Simulation summary

Crystal  Space group  Case  Theory  Minimum optical phonon frequency ω_min at the Γ point (imaginary modes negative) [1/cm]
monoclinic W₆C₅  C2/m, no. 12  -  PET-OMat-S (machine-learned potential)  96.20
IrCu5  R-3m  -  MACE-MPA-0 (machine-learned potential)  -85.97
cubic Ni₃Al  Fm-3m, no. 225  lattice fixed to that of Ni₃Sn  PET-OMat-S (machine-learned potential)  120.4
rhombohedral LiCuCl₂  R-3m, no. 166  -  SevenNet-0 (machine-learned potential)  20.05